Ca₈Ir₂Sr (space group C2/m, no. 12) by r²SCAN => average volume of strontium atoms by Bader partitioning 40.6 Å³, average volume of calcium atoms by Bader partitioning 26.5 Å³, average volume of iridium atoms by Bader partitioning 58.8 Å³
N₂RuZr₄ (space group Cmcm, no. 63) by r²SCAN => average volume of zirconium atoms by Bader partitioning 14.1 Å³, average volume of ruthenium atoms by Bader partitioning 26.4 Å³, average volume of nitrogen atoms by Bader partitioning 13.0 Å³
Ni₆RhW (space group I4/mmm, no. 139) by r²SCAN => average volume of tungsten atoms by Bader partitioning 13.0 Å³, average volume of nickel atoms by Bader partitioning 10.9 Å³, average volume of rhodium atoms by Bader partitioning 14.2 Å³
C₁₂H₂₀N₂O₅ (space group P1̄, no. 2) by r2SCAN+rVV10 => average volume of carbon atoms by Bader partitioning 8.1 Å³, average volume of hydrogen atoms by Bader partitioning 4.8 Å³, average volume of oxygen atoms by Bader partitioning 16.9 Å³, average volume of nitrogen atoms by Bader partitioning 12.8 Å³
SiYZn (space group P6₃/mmc, no. 194) by r²SCAN => average volume of yttrium atoms by Bader partitioning 16.1 Å³, average volume of zinc atoms by Bader partitioning 18.6 Å³, average volume of silicon atoms by Bader partitioning 23.9 Å³
In₅Te₆ (space group C2/m, no. 12) by r2SCAN+rVV10 => average volume of indium atoms by Bader partitioning 21.3 Å³, average volume of tellurium atoms by Bader partitioning 38.0 Å³
Li₅P₃Th (space group Cmcm, no. 63) by r²SCAN => average volume of lithium atoms by Bader partitioning 3.5 Å³, average volume of thorium atoms by Bader partitioning 23.3 Å³, average volume of phosphorus atoms by Bader partitioning 36.2 Å³
InRbSb (space group C2/m, no. 12) by r2SCAN+rVV10 => average volume of rubidium atoms by Bader partitioning 29.0 Å³, average volume of indium atoms by Bader partitioning 30.2 Å³, average volume of antimony atoms by Bader partitioning 45.5 Å³
Cl₅Rb₂Tl₂ (space group Ima2, no. 46) by r2SCAN+rVV10 => average volume of rubidium atoms by Bader partitioning 29.9 Å³, average volume of thallium atoms by Bader partitioning 28.6 Å³, average volume of chlorine atoms by Bader partitioning 35.3 Å³
C₁₂H₁₃N₃O₂S (space group P1̄, no. 2) by r2SCAN+rVV10 => average volume of carbon atoms by Bader partitioning 10.2 Å³, average volume of hydrogen atoms by Bader partitioning 5.8 Å³, average volume of oxygen atoms by Bader partitioning 17.1 Å³, average volume of nitrogen atoms by Bader partitioning 14.9 Å³, average volume of sulfur atoms by Bader partitioning 5.4 Å³
Ac2CdN2Br2 (space group C2/m) by r2SCAN+rVV10 => average volume of cadmium atoms by Bader partitioning 21.1 Å³, average volume of actinium atoms by Bader partitioning 25.1 Å³, average volume of nitrogen atoms by Bader partitioning 16.9 Å³, average volume of bromine atoms by Bader partitioning 35.2 Å³
C₁₁H₁₈Cl₂N₄OZn (space group P1̄, no. 2) by r2SCAN+rVV10 => average volume of nitrogen atoms by Bader partitioning 12.4 Å³, average volume of hydrogen atoms by Bader partitioning 5.6 Å³, average volume of zinc atoms by Bader partitioning 11.7 Å³, average volume of carbon atoms by Bader partitioning 9.4 Å³, average volume of oxygen atoms by Bader partitioning 18.8 Å³, average volume of chlorine atoms by Bader partitioning 32.4 Å³
CaMoO₆Sr₂ (space group P2₁/c, no. 14) by r²SCAN => average volume of strontium atoms by Bader partitioning 16.5 Å³, average volume of calcium atoms by Bader partitioning 11.1 Å³, average volume of molybdenum atoms by Bader partitioning 8.3 Å³, average volume of oxygen atoms by Bader partitioning 14.3 Å³
Ru₂Si (space group Pnma, no. 62) by r²SCAN => average volume of ruthenium atoms by Bader partitioning 14.6 Å³, average volume of silicon atoms by Bader partitioning 9.7 Å³
Pd6Pt2Cu (space group C2/m) by r²SCAN => average volume of palladium atoms by Bader partitioning 14.8 Å³, average volume of platinum atoms by Bader partitioning 16.4 Å³, average volume of copper atoms by Bader partitioning 11.4 Å³
Ca₄Ge₆Pt₇ (space group Im3̄m, no. 229) by r²SCAN => average volume of calcium atoms by Bader partitioning 12.0 Å³, average volume of platinum atoms by Bader partitioning 21.9 Å³, average volume of germanium atoms by Bader partitioning 17.3 Å³
Co₅FeGa₆ (space group Immm, no. 71) by r²SCAN => average volume of iron atoms by Bader partitioning 11.7 Å³, average volume of cobalt atoms by Bader partitioning 12.0 Å³, average volume of gallium atoms by Bader partitioning 11.6 Å³
C₁₅H₁₀BrFO₂S (space group P1̄, no. 2) by r2SCAN+rVV10 => average volume of carbon atoms by Bader partitioning 10.4 Å³, average volume of hydrogen atoms by Bader partitioning 6.5 Å³, average volume of oxygen atoms by Bader partitioning 15.0 Å³, average volume of sulfur atoms by Bader partitioning 15.9 Å³, average volume of bromine atoms by Bader partitioning 34.8 Å³, average volume of fluorine atoms by Bader partitioning 13.7 Å³
HfO₄Ti (space group P2₁2₁2, no. 18) by r²SCAN => average volume of hafnium atoms by Bader partitioning 9.9 Å³, average volume of titanium atoms by Bader partitioning 7.0 Å³, average volume of oxygen atoms by Bader partitioning 12.6 Å³
LiNaRb₂Te₂ (space group Ibam, no. 72) by r2SCAN+rVV10 => average volume of rubidium atoms by Bader partitioning 31.7 Å³, average volume of sodium atoms by Bader partitioning 10.3 Å³, average volume of lithium atoms by Bader partitioning 4.3 Å³, average volume of tellurium atoms by Bader partitioning 63.0 Å³
Ga₂GeIn₂ (space group P4/mbm, no. 127) by r²SCAN => average volume of indium atoms by Bader partitioning 25.1 Å³, average volume of gallium atoms by Bader partitioning 19.2 Å³, average volume of germanium atoms by Bader partitioning 23.6 Å³
Cu₈K₃S₄Te₂ (space group C2/m, no. 12) by r²SCAN => average volume of potassium atoms by Bader partitioning 20.4 Å³, average volume of copper atoms by Bader partitioning 13.0 Å³, average volume of tellurium atoms by Bader partitioning 35.1 Å³, average volume of sulfur atoms by Bader partitioning 25.3 Å³
NbPtTa₆ (space group Amm2, no. 38) by r²SCAN => average volume of tantalum atoms by Bader partitioning 16.9 Å³, average volume of niobium atoms by Bader partitioning 15.6 Å³, average volume of platinum atoms by Bader partitioning 22.7 Å³
Ag₄Al₄Sc₃ (space group Immm, no. 71) by r²SCAN => average volume of scandium atoms by Bader partitioning 12.1 Å³, average volume of silver atoms by Bader partitioning 24.6 Å³, average volume of aluminum atoms by Bader partitioning 16.8 Å³
Ag₆In (space group R3̄, no. 148) by r²SCAN => average volume of silver atoms by Bader partitioning 17.9 Å³, average volume of indium atoms by Bader partitioning 19.0 Å³
AuGeTb (space group P6₃mc, no. 186) by r²SCAN => average volume of terbium atoms by Bader partitioning 16.8 Å³, average volume of gold atoms by Bader partitioning 25.3 Å³, average volume of germanium atoms by Bader partitioning 20.7 Å³
Rb2CuVS4 (space group Fddd) by r2SCAN+rVV10 => average volume of rubidium atoms by Bader partitioning 27.5 Å³, average volume of copper atoms by Bader partitioning 13.4 Å³, average volume of vanadium atoms by Bader partitioning 9.5 Å³, average volume of sulfur atoms by Bader partitioning 32.3 Å³
B₂Ni₃V₂ (space group Cmmm, no. 65) by r²SCAN => average volume of vanadium atoms by Bader partitioning 8.4 Å³, average volume of nickel atoms by Bader partitioning 11.5 Å³, average volume of boron atoms by Bader partitioning 8.1 Å³
LaRh2In (space group P63/mmc) by r²SCAN => average volume of lanthanum atoms by Bader partitioning 20.9 Å³, average volume of rhodium atoms by Bader partitioning 21.2 Å³, average volume of indium atoms by Bader partitioning 19.8 Å³
GePd₈Sb₂ (space group Immm, no. 71) by r²SCAN => average volume of palladium atoms by Bader partitioning 16.7 Å³, average volume of germanium atoms by Bader partitioning 13.5 Å³, average volume of antimony atoms by Bader partitioning 17.3 Å³
Mn₄PdS₈ (space group C2/m, no. 12) by r²SCAN => average volume of manganese atoms by Bader partitioning 9.3 Å³, average volume of palladium atoms by Bader partitioning 15.6 Å³, average volume of sulfur atoms by Bader partitioning 22.4 Å³
La₃PTe₂ (space group C2/c, no. 15) by r2SCAN+rVV10 => average volume of lanthanum atoms by Bader partitioning 24.0 Å³, average volume of phosphorus atoms by Bader partitioning 34.5 Å³, average volume of tellurium atoms by Bader partitioning 41.6 Å³